Computed values

- hydroxylated wurtzite ZnO(0001), with 5.6 bridging OH per nm², after replacing 5.5 OH per nm² by Br, 1.08 nm² cell: r2SCAN+rVV10 (remark: the polar slab has an unscreened field) highest occupied level of the slab (relative to vacuum) -7.24 eV, lowest unoccupied level of the slab (relative to vacuum) -5.48 eV
- gaseous RuCl2(NH2), name: amidodichlororuthenium: binary-encounter-Bethe (BEB) theory on Hartree-Fock orbitals with an ωB97M-V threshold (remark: not checked against measurements; Hartree-Fock's electronic state may differ from DFT's) peak total electron-impact ionization cross section 13.2 Å², electron energy at the peak of the ionization cross section 76 eV
- rutile TiO2 supercell (8 formula units) with 1 Dy and 1 Ta substituting for Ti atoms, lowest arrangement found, stress-free, space group Cm: r2SCAN+rVV10 (remark: not checked against measurements) effective coordination number of Dy 6, largest displacement of Dy from its ideal site 0.01 Å, mean bond length of Ta 1.980 Å, shortest bond of Ta 1.941 Å, effective coordination number of Ta 5.9, largest displacement of Ta from its ideal site 0.09 Å
- rutile TiO2, (110) film at +2% biaxial strain, space group Ima2: DFT-LDA (remark: not checked against measurements) strain energy relative to the stress-free cell 38.8 meV per formula unit, mean in-plane stress (positive if tensile) 9.1 GPa
- pristine Ru(0001), reaction MoO2Cl2 → MoO2Cl2* (between the inhibitors) at a full inhibitor layer of butanethiol (bound by BuSH → C4H9S* + ½ H2; 5.7 per nm²), less one molecule per cell,, 1.57 nm² cell, gas at 10 Pa: transition-state theory on rev-vdW-DF2//r2SCAN+rVV10 (remark: not checked against measurements; from a constrained structure, not a true saddle; the adsorbed precursor is ionized, so this holds only at about one per cell; the top may be a constrained point on the way into the layer; with estimated vibrations) log10 of the net rate per site in s⁻¹, ignoring competing reactions (250 °C) 1.3, log10 of the net rate per site in s⁻¹, ignoring competing reactions (400 °C) 0.9, log10 of the net rate per site in s⁻¹, ignoring competing reactions (550 °C) 0.6
- gas-phase dissociation Zn(OtBu) → Zn + OtBu: PBE0-D3(BJ)//ωB97X-D3(BJ) (remark: not checked against measurements) bond dissociation energy at 0 K 1.22 eV
- free-standing (110) slab of monoclinic (P21/c) HfO2 with 8 cation layers, with 1 NH3 taken up on each face per 38 Å² cell: r2SCAN+rVV10 (remark: not checked against measurements) surface energy (mean of both faces, relative to the crystal and free NH3 at 0 K) 1.19 J/m2, energy relative to the bulk monoclinic (P21/c) phase and free NH3 at 0 K 352.9 meV per cation, energy change from the bare film (per NH3 taken up, negative if favorable) -1.669 eV
- non-crystalline InGaZnO4 formed by cooling at 3 kelvin per picosecond, O atom (of those within 4 Å) whose 1s level changes most at an O vacancy (charge +2): r2SCAN with a full core hole (remark: such values missed their lab check; a learned potential made the glass; some sites aren't minima in HSE06; some sites include a lasting rearrangement of the glass) shift of the centroid of the O K-edge absorption (relative to the same atom without the defect, mean over 16 sites) -0.07 eV, shift of the centroid of the O K-edge absorption (relative to the same atom without the defect, lowest of 16 sites) -0.52 eV, shift of the centroid of the O K-edge absorption (relative to the same atom without the defect, highest of 16 sites) 0.22 eV, scatter (1σ) of the shift of the centroid of the O K-edge absorption (over 16 sites) 0.21 eV